DFT results

- dissociation of adsorbed Ru(cyclo[C(CH₂CH₃)CCHCHCH]) into Ru* and cyclo[C(CH₂CH₃)CCHCHCH]* on Ru(10-15): harmonic transition-state theory on RPBE//rev-vdW-DF2 (remark: an adsorbate's ring lies on the surface, and has nearly left its metal; no saddle, and the path may rise further) log10 kf(200 °C) in s⁻¹ 7.5, log10 kf(300 °C) in s⁻¹ 8.5, log10 kf(400 °C) in s⁻¹ 9.2
- CH₃CH₂CH* → CH₃CH₂C* + H* on Ir(100): harmonic transition-state theory on RPBE//rev-vdW-DF2 log10 kf(200 °C) in s⁻¹ 12.1, log10 kf(300 °C) in s⁻¹ 12.2, log10 kf(400 °C) in s⁻¹ 12.4, log10 of the reverse rate constant in s⁻¹ at 300 °C, per site at unit coverages 4.9
- reaction MoCp(CO)2(NO)* → Mo(cyclo[CCHCHCHCH])(CO)2(NO)* + H* on Mo(321) precovered with 10.8 O per nm², surface cell area 1.67 nm²: harmonic transition-state theory on RPBE//rev-vdW-DF2 (remark: the barrier may be too high, as the path starts above the reactants' lowest state; may be too fast, as any rise to the separated fragments isn't counted) log10 kf(200 °C) in s⁻¹ -4.3, log10 kf(300 °C) in s⁻¹ -1.3, log10 kf(400 °C) in s⁻¹ 0.8, log10 of the reactive sticking coefficient at 300 °C, neglecting site blocking by the layer -23.4